Formula  Symmetry  Theory  Remark  Phonon-limited resistivity at 300 K [μΩ cm]
tetragonal MoWZr  No. 107  GGA-PBEsol  -  9.1
cubic AlCu4Y  No. 216  GGA-PBEsol  doubtful  47.7